Computed values

crystal; symmetry; case; theory; remark; result
3C-SiC; -; C vacancy (V(C)), lowest-energy structure taken separately for each charge; HSE; not checked against measurements; "trace of the relaxation volume tensor for q = +2, EF at the VBM -0.5 Å^3; relaxation volume in charge state +2 with the Fermi level at the conduction band minimum -1.3 Å^3; linear strain dependence of the formation energy under in-plane biaxial tension on (001), defect charge +2, Fermi level pinned at the valence band edge 10 meV/%; formation energy change per unit tensile strain under [110] uniaxial stress, q = +2, EF at the valence band maximum 5 meV/%"
HfO2; Pca21; Al on Hf's site, in its lowest form at each charge; DD-r2SCAN; not checked against measurements; "trace of the relaxation volume tensor for q = -1, EF at the VBM -2.4 Å^3; relaxation volume in charge state -1 with the Fermi level at the conduction band minimum -4.2 Å^3; linear strain dependence of the formation energy under in-plane biaxial tension on (001), defect charge -1, Fermi level pinned at the valence band edge 54 meV/%; formation energy change per unit tensile strain under [100] uniaxial stress, q = -1, EF at the valence band maximum 3 meV/%"
c-Si; -; substitutional Ti impurity (Ti(Si)), lowest-energy structure taken separately for each charge; DD-r2SCAN; -; "defect relaxation volume for q = 0 9.3 Å^3; formation energy sensitivity to equibiaxial tensile strain in the (001) plane for the defect with charge 0, ∂E_form/∂ε -73 meV/%; ∂E_form/∂ε for [110] uniaxial loading with free lateral relaxation, tensile strain positive, charge 0 -34 meV/%"